Computed values

Calculations on vacancy-mediated B diffusion on the Si sublattice in elemental silicon (q = -1, unpaired electrons: 2) with CCSD(T) embedded in RPA+ (remark: The program warned of lost_moment; The region's orbitals weren't clearly set apart from the rest in both structures, so the two regions may not be alike; this method missed its lab check) yield an energy barrier for migration in three dimensions of 2.02 eV.
With r²SCAN+rVV10, we obtain for a (101)-oriented AuPS4 surface (#2) (outermost layer S, subsurface 2 S) a change in distance of the outermost S atoms from the slab midplane on relaxation of -0.04 angstrom.